With DFT (LDA), we obtain for BAs [P6₃/mmc, No. 194] (+1.5% biaxial strain in the (0001) plane) an energy relative to the unstrained structure of 10.99 meV/atom and an average in-plane normal stress (+ tensile, − compressive) of 6.648 GPa.